Q: What does r²SCAN give for interstitial H near the interface of SiO2 on relaxed Si0.25Ge0.75(001) (1.0 Å into the amorphous SiO2 from interface 2, bonded to 1 Ge + 1 Si at charge +1, bonded to 1 Si at charge -1) (remark: one site in one model; its depth differs with its charge; the same calculation in HSE06 missed its lab check)?
A: The effective correlation energy U (charge 0) is -0.17 eV.

Q: What does HSE06 give for Si on C's site near the interface of SiO2 on the polar faces of 4H-SiC (model 3) (0.7 Å into the 4H-SiC from interface 1, the Si face, (0001), of 4H-SiC against SiO2, at a site bonded to 4 Si) (remark: one site in one model; this method missed its lab check)?
A: The effective correlation energy U (charge +1) is -0.09 eV.

Task: estimate the r²SCAN result for N_O defect near the interface between amorphous SiO2 and the amorphous InGaZnO4 beneath it (0.3 Å into the amorphous SiO2 from interface 1, at a site bonded to 1 In + 1 Si + 1 Zn) (remark: one site in one model; includes a wider rearrangement of the stack; not converged with the cell's size; the same calculation in HSE06 missed its lab check).
Answer: effective correlation energy U (charge +2) -0.64 eV, effective correlation energy U (charge +1) 0.54 eV and effective correlation energy U (charge 0) 0.31 eV

Task: estimate the HISS result for an As vacancy in the interfacial region between Al2O3 and the Ga-terminated GaAs(001) substrate (4.7 Å into the GaAs from interface 1, the upper cation-terminated (001) face of GaAs against Al2O3, at a site bonded to 4 Ga) (remark: one site in one model; the same calculation in HSE06 missed its lab check).
Answer: effective correlation energy U (charge +1) 0.91 eV and effective correlation energy U (charge 0) -0.03 eV

Task: estimate the r²SCAN result for W on Si's site near the interface of SiO2 on Si3N4 (1.2 Å into the amorphous SiO2 from interface 2, at a site bonded to 1 N + 3 O) (remark: one site in one model; includes a wider rearrangement of the stack; not converged with the cell's size; the same calculation in HSE06 missed its lab check).
Answer: effective correlation energy U (charge -1) -0.10 eV

Task: estimate the HISS result for O_i near the a-HfO2/a-Al2O3 interface (1.5 Å into the amorphous Al2O3 from interface 1, bonded to 2 O at charge +2, bonded to 2 Al + 1 Hf at charge -2) (remark: one site in one model; the same calculation in HSE06 missed its lab check).
Answer: effective correlation energy U (charge +1) -0.01 eV

Task: estimate the HISS result for O_i near the a-Al2O3/a-InGaZnO4 interface (3.0 Å into the amorphous InGaZnO4 from interface 2, bonded to 1 In + 1 O + 1 Zn at charge 0, bonded to 1 Al + 2 In + 1 Zn at charge -2) (remark: one site in one model; includes a wider rearrangement of the stack; not converged with the cell's size; its depth differs with its charge; the same calculation in HSE06 missed its lab check).
Answer: effective correlation energy U (charge -1) -1.11 eV